First-principles data

At the PBEsol level, Cu2 La1 Ni1 (#2) shows a minimum optical phonon frequency ω_min at the Γ point (imaginary modes negative) of 67.79 cm-1. At the PBEsol level, Al6 La2 Zn3 (#189) shows a minimum optical phonon frequency ω_min at the Γ point (imaginary modes negative) of 99.29 cm-1. At the EAM (force field) level, Ag2 Cu7 (#12) shows a minimum optical phonon frequency ω_min at the Γ point (imaginary modes negative) of 70.70 cm-1. According to PBEsol, Cu1 Mn1 Zr2 (#123) has a minimum optical phonon frequency ω_min at the Γ point (imaginary modes negative) of 104.8 cm-1. At the PBEsol level, As1 Ge1 N1 Sr2 (#11) shows a minimum optical phonon frequency ω_min at the Γ point (imaginary modes negative) of 67.85 cm-1. According to rVV10, H1 Te2 V1 (#160) has a minimum optical phonon frequency ω_min at the Γ point (imaginary modes negative) of 94.89 cm-1. According to MACE-MPA-0 (machine-learned potential), Sc5MnCu4 (P4/mmm) has a minimum optical phonon frequency ω_min at the Γ point (imaginary modes negative) of 56.05 cm-1. At the PBEsol level, Al5 Co2 Ta1 (#139) shows a minimum optical phonon frequency ω_min at the Γ point (imaginary modes negative) of 134.3 cm-1. At the PBEsol level, Ge1 Ni1 Y2 (#11) shows a minimum optical phonon frequency ω_min at the Γ point (imaginary modes negative) of 83.16 cm-1. At the PET-OMAD-S (machine-learned potential) level, As2 Au3 La1 (#2) shows a minimum optical phonon frequency ω_min at the Γ point (imaginary modes negative) of 28.85 cm-1. At the PBEsol level, AgGeSiP3 (Cm) shows a minimum optical phonon frequency ω_min at the Γ point (imaginary modes negative) of 36.19 cm-1. At the PBEsol level, Cd5SSe4 (I-4m2) shows a minimum optical phonon frequency ω_min at the Γ point (imaginary modes negative) of 34.37 cm-1.